SiBr3N(CH3)2 adsorbed on Si-terminated C54-TiSi2(111) by rev-vdW-DF2 (remark: this method missed its lab check) -> Ead (negative = bound) -0.73 eV, formation energy relative to CH₄(g), NH₃(g), SiH₄(g), HBr(g) and H₂(g) -1.68 eV
AlMe2(OiPr) adsorbed on Si(100)-(2×1), with one OH and one H on each dimer, and every OH on the same side of the row, coverage 0.85 per nm², intact by r2SCAN+rVV10 (remark: not checked against measurements; counts from the monomer, though the vapour can be largely dimers) -> energy of adsorption, negative when adsorption is favorable -1.72 eV
SiH₃(NiPr₂) adsorbed on the amorphous Al₂O₃ surface carrying 7.2 OH per square nanometre, molecular adsorbate, areal density 0.90 nm⁻² by r2SCAN+rVV10 (remark: not checked against measurements; one small patch, and a learned potential made the glass; the surface is metastable, as it has a lower form) -> energy of adsorption, negative when adsorption is favorable -0.96 eV
ClF3 adsorbed on fluorinated monoclinic HfO2(-111), with 18.3 F per nm², coverage 0.76 per nm², intact by rev-vdW-DF2//r2SCAN+rVV10 (remark: not checked against measurements; partly dissociated, with a bond stretched by over 18%; the surface is metastable, as it has a lower form; a bond of the surface opens) -> energy of adsorption, negative when adsorption is favorable -0.74 eV
SiMe3F adsorbed on α-cristobalite SiO2(101) with 2.4 OSiMe3 and 2.4 OH per nm², coverage 0.61 per nm², intact by HSE06-D3//r2SCAN+rVV10 (remark: not checked against measurements; distant slab atoms move, so it may depend on the cell's size; one of several forms of this termination) -> energy of adsorption, negative when adsorption is favorable -0.48 eV
Cu(acac)2 adsorbed on Al-terminated θ-CuAl2(001) precovered with 15.9 Al per nm², 1.83 nm² cell, acac: acetylacetonate by rev-vdW-DF2 (remark: this method missed its lab check on clean surfaces; a bond is so stretched that an adsorbate may be little more than its pieces; an adsorbed state may be short-lived; it may split as it lands) -> Ead (negative = bound) -4.30 eV, change in adsorption energy relative to the clean surface (positive = weaker binding) 0.12 eV
ZrCl₄ on the TiN(111) surface passivated by a complete layer of NH where the next N layer would be, molecular adsorbate, areal density 1.08 nm⁻² by vdW-DF2 (remark: not checked against measurements; an idealized termination) -> energy of adsorption, negative when adsorption is favorable -0.67 eV
HCN on Ru(101̄1) by r2SCAN+rVV10//rev-vdW-DF2 (remark: the same calculation in rev-vdW-DF2 missed its lab check) -> Ead (negative = bound) -2.66 eV, formation energy relative to CH₄(g), NH₃(g) and H₂(g) 0.92 eV
Pt(MeCp)Me3 adsorbed on bare cubic TaN(100), distorted, molecular adsorbate, areal density 0.65 nm⁻² by vdW-DF2 (remark: the same calculation in r2SCAN+rVV10 missed its lab check; partly dissociated, with a bond stretched by over 18%; the thin slab distorts; the surface is metastable, as it has a lower form) -> energy of adsorption, negative when adsorption is favorable -2.22 eV
BCl3 adsorbed on Ni(111) by rev-vdW-DF2 (remark: this method missed its lab check) -> Ead (negative = bound) -1.14 eV, formation energy relative to HCl(g), BH₃(g) and H₂(g) -3.56 eV
CF4 adsorbed on bare NiSi(010), in the setting Pnma, whose b is the shortest axis, coverage 0.89 per nm², intact by vdW-DF2 (remark: not checked against measurements; the thin slab distorts; the surface is metastable, as it has a lower form) -> energy of adsorption, negative when adsorption is favorable -0.16 eV
atomic Cl adsorbed on AlN(0001), with three F for every four top Al atoms, surface coverage 1.00 /nm² by ωB97M-V//r2SCAN+rVV10 (remark: not checked against measurements; the slab has an unscreened polarization field; a bond of the surface opens) -> energy of adsorption, negative when adsorption is favorable -1.44 eV, E(adsorbate/surface) − E(surface) − ½E(Cl₂) -0.19 eV
HfBr₄ molecule adsorbed on an amorphous Si₂N₂O surface bearing 1.7 NH₂, 3.4 OH and 3.4 NH per square nanometer, molecular adsorbate, areal density 0.85 nm⁻² by RPBE-D3//r2SCAN+rVV10 (remark: not checked against measurements; one small patch, and a learned potential made the glass; the surface is metastable, as it has a lower form) -> energy of adsorption, negative when adsorption is favorable -1.43 eV
CoCp(CO)2 adsorbed on Al/Co-terminated CoAl(110) by optB88-vdW//rev-vdW-DF2 (remark: the same calculation in rev-vdW-DF2 missed its lab check; the program warned about an electronic state) -> Ead (negative = bound) -2.83 eV, formation energy w.r.t. Co(s) + CH₄(g) + H₂O(g) + H₂(g) 6.74 eV
atomic N adsorbed on a free monolayer of WS2, coverage 0.72 per nm² by ωB97M-V//r2SCAN+rVV10 (remark: not checked against measurements; at best metastable, as a reacted form is lower in r2SCAN+rVV10) -> energy of adsorption, negative when adsorption is favorable -0.75 eV, E(adsorbate/surface) − E(surface) − ½E(N₂) 4.25 eV
H2 adsorbed on Mo/Si-terminated tetragonal MoSi2(110) by optB88-vdW//rev-vdW-DF2 (remark: the same calculation in rev-vdW-DF2 missed its lab check) -> Ead (negative = bound) -0.55 eV